First-principles data

an O vacancy near the interface of amorphous Al2O3 on amorphous SiO2, 1.7 Å into the amorphous SiO2 from interface 1, at a site bonded to 2 Si
functional: HSE06
remark: one site in one model; not converged with the cell's size; this method missed its lab check
transition level above valence band of amorphous Al2O3 (+2/0): 2.71 eV
transition level below conduction band of amorphous Al2O3 (+2/0): 2.73 eV
transition level above valence band of amorphous SiO2 (+2/0): 3.23 eV
transition level below conduction band of amorphous SiO2 (+2/0): 4.24 eV